First-principles data

At the r2SCAN meta-GGA level, Au(i) migration in MoC [P-6m2, hexagonal] shows a QTAIM charge of Au in the ground-state configuration of -0.57 e, a magnetic moment of the gold atom in the minimum-energy configuration of 0 Bohr magnetons, a defect-induced volume change upon relaxation, lowest-energy state of 22.4 Å3, a nearest gold-carbon separation in the lowest-energy state of 2.04 Å and a nearest gold-molybdenum separation in the lowest-energy state of 2.36 Å.